DFT results

reaction Ru(dmpd)2* + O* → Ru(CH3C(CH)CHC(CH2)CH3)(dmpd)* + OH* on Ru(0001), dmpd: 2,4-dimethylpentadienyl by r2SCAN+rVV10//rev-vdW-DF2 (remark: the same calculation in rev-vdW-DF2 missed its lab check; a lower path, on which other bonds change too, may exist) => barrier height from the separately adsorbed reactants 1.22 eV
surface reaction Al(CH3)2(ads) + MoO2Cl2(ads) → Al(CH3)2Cl(ads) + MoO2Cl(ads) on Mo(321) by rev-vdW-DF2 (remark: this method missed its lab check; the barrier may be too low, as DFT didn't follow the whole path; a much lower path may exist) => barrier height from the separately adsorbed reactants 2.00 eV
surface reaction H2O_ads + Cl_ads → HCl_ads + OH_ads on Si-terminated Mo5Si3(110) by optB88-vdW//rev-vdW-DF2 (remark: the same calculation in rev-vdW-DF2 missed its lab check; the top lies below the separated reactants or products) => barrier height from the separately adsorbed reactants 0.74 eV
step in which adsorbed CH3OH and adsorbed Cl react to give adsorbed CH3O and adsorbed HCl on W(110) by r2SCAN+rVV10//rev-vdW-DF2 (remark: the same calculation in rev-vdW-DF2 missed its lab check) => barrier height from the separately adsorbed reactants 1.58 eV